BiSbS3(001) surface (Pnma), terminated by S over Sb; r²SCAN+rVV10; azimuthally averaged tensile surface stress 0.1 N/m
K-phase YSiO2N (C2/c), N on Si's site, site 8f at 0.22 0.46 0.12, in the growth that favours it most; r²SCAN with HSE06 band edges (remark: further charges may be stable; By its imaginary polar vibration the perfect crystal would distort at 0 K, and these numbers are for the undistorted form); formation energy with the Fermi level at midgap 7.19 eV
C4H4BrN2NaO3 (C2/c), Cl on O's site, site 8f at 0.15 0.36 0.86, in equilibrium with the phases into which the crystal would decompose; r²SCAN+rVV10 with HSE06 band edges; formation energy at the VBM for charge state +1 0.81 eV; formation energy at the VBM for charge state 0 2.58 eV; formation energy at the VBM for charge state -1 6.51 eV
ScAl3C3 (P63/mmc), point defect Co(Sc); r²SCAN with HSE06 band edges (remark: further charges may be stable); number of unpaired electrons (q = -1) 3; number of unpaired electrons (q = -2) 2
C22H24Er2O16 (P-1); r²SCAN+rVV10 (remark: 4f levels left out); energy above the hull (EAH) 113 meV/atom; ρ 2.41 g cm⁻³
Ba2ZnSb2 (Ibam), (130) surface, ending in Ba over Sb and BaSb, from the bulk band edges; HSE06; electron affinity 2.1 eV
zinc-blende AlAs (F-43m), Te on As's site next to a vacancy of As; r2SCAN (remark: Te_As–v_As can rearrange into a lower defect); metastable charge-state transition level (2+/+) referenced to the VBM 0.73 eV; metastable charge-state transition level (+/0) referenced to the VBM 0.73 eV
Mg2SnSiAs4 (I-4), P on Si's site, in the growth that favours it most; r²SCAN+rVV10 with HSE06 band edges; formation energy at the VBM for charge state +1 0.30 eV; formation energy at the VBM for charge state 0 1.71 eV; formation energy at the VBM for charge state -1 3.27 eV; formation energy at the VBM for charge state -2 5.43 eV; formation energy at the VBM for charge state -3 7.45 eV
Bi2Si3O9 (P63/m), F on O's site, site 12i at 0.08 0.66 0.61, in the growth that favours it most; r²SCAN with HSE06 band edges (remark: further charges may be stable); formation energy with the Fermi level at midgap 0.70 eV
AcCl3 (P63/m), Se on Cl's site, in the growth that favours it most; r²SCAN+rVV10 with HSE06 band edges (remark: further charges may be stable); formation energy at the VBM for charge state +3 -3.01 eV; formation energy at the VBM for charge state +2 -1.94 eV; formation energy at the VBM for charge state +1 -0.45 eV; formation energy at the VBM for charge state 0 1.43 eV; formation energy at the VBM for charge state -1 4.19 eV
Li8N2Se (I41md), point defect V(N); r²SCAN with HSE06 band edges; full width at half maximum of the emission band at 300 K for electron capture at charge +2 0.52 eV
BaCa2(CO3)2F2 (Cmcm), Ba vacancy; r²SCAN with HSE06 band edges (remark: further charges may be stable); zero-phonon line for electron capture in charge state -1 4.56 eV; lattice reorganization energy λ (e⁻ capture, initial q = -1) 1.37 eV; mean energy of the phonons coupled to electron capture by a center of charge -1 77 meV; lower bound to the Huang-Rhys S factor for electron capture at a centre in charge state -1 17.8; classical barrier for nonradiative electron capture in the -1 charge state 1.85 eV; luminescence band maximum for radiative capture of an electron by the defect with charge -1 3.19 eV
BaZnF4 (Cmc21), interstitial H, in the growth that favours it most; r²SCAN with HSE06 band edges; formation energy at the VBM for charge state +1 -2.83 eV; formation energy at the VBM for charge state -1 6.84 eV
sanbornite (barium disilicate), small electron polaron; r2SCAN; self-trapping energy EST 0.06 eV; level depth from the CBM (E_CBM − E) 3.04 eV; structural distortion energy ΔE_dist 2.98 eV
NaZnP (P4/nmm), point defect Li(Zn); r²SCAN with HSE06 band edges; acceptor ionization energy (0/-) 0.04 eV; charge-state transition level (0/-) under the CBM 1.73 eV
LaAgTiO4 (P4/nmm), neutral Ag vacancy, Ag-rich; r2SCAN; unrelaxed defect formation energy 1.38 eV